Calculated properties

Compound & Case & Functional & Remark & Ionisation energy [eV] \\
\hline
HfZrS4 & sheet, -3% biaxial strain in its plane & PBE0@PBE & - & 7.1 \\
WMoS$_2$Te$_2$ & freestanding sheet, +2.4% in-plane biaxial strain & HSE06@PBE & - & 5.2 \\
ZnSnBr$_6$ & freestanding sheet & DFT (LDA) & - & 7.1 \\
ordered GeS$_{0.75}$Se$_{0.25}$ & freestanding sheet & r²SCAN+rVV10 & - & 4.8 \\
WSSe & freestanding sheet & DFT-r2SCAN & doubtful & 6.0 \\
GeBiSbSe$_4$ & freestanding sheet & DFT-PBE & - & 5.6 \\
AuGaBr$_4$ & freestanding sheet & DFT-HSE06 & - & 6.3 \\
MoSe$_2$ & freestanding sheet & DFT-PBEsol & - & 5.5 \\
GeS & freestanding sheet, +0.5% in-plane biaxial strain & HSE06@PBE & - & 4.9 \\
SnGeSb$_4$Te$_8$ & freestanding sheet, uniaxial strain ε$_{yy}$ = -0.8%, y in-plane and ⊥ shortest lattice vector & DFT-PBE & doubtful & 5.1 \\
PtSe$_2$ & freestanding sheet, +2% in-plane biaxial strain & DFT-PBE & - & 5.7 \\
MoTe$_2$ & freestanding sheet, uniaxial ε = +2.4% along the shortest lattice translation & DFT-PBEsol & - & 5.0 \\